orthorhombic MoS3 (molybdenum trisulfide) [#74], -1% biaxial strain parallel to (001); LDA; density of electronic states g(E) within roughly 0.2 eV on either side of the Fermi level: 0.730 states/eV per atom
orthorhombic Ca-La-In compound CaLaIn4 [#44]; HSE; density of electronic states g(E) within roughly 0.2 eV on either side of the Fermi level: 0.439 states/eV per atom
cubic Ca-Cu-In compound CaCu4In [#216]; GGA-PBEsol; density of electronic states g(E) within roughly 0.2 eV on either side of the Fermi level: 0.478 states/eV per atom
hexagonal Ta-Al compound TaAl [#194]; LDA; density of electronic states g(E) within roughly 0.2 eV on either side of the Fermi level: 0.508 states/eV per atom; mean Fermi velocity ⟨v_F⟩: 5.771 10⁵ m/s
rhombohedral Hf-W-Al compound Hf2WAl3 [#166]; LDA (VWN); density of electronic states g(E) within roughly 0.2 eV on either side of the Fermi level: 0.672 states/eV per atom
rhombohedral Cu3AsSe3S [#160], at 2 GPa; r²SCAN; density of electronic states g(E) within roughly 0.2 eV on either side of the Fermi level: 0.322 states/eV per atom
monoclinic Sc3Se2Te2 [#12]; r2SCAN+D3(BJ); density of electronic states g(E) within roughly 0.2 eV on either side of the Fermi level: 0.391 states/eV per atom
trigonal Si5C [#156], at 4 GPa; r²SCAN; density of electronic states g(E) within roughly 0.2 eV on either side of the Fermi level: 0.090 states/eV per atom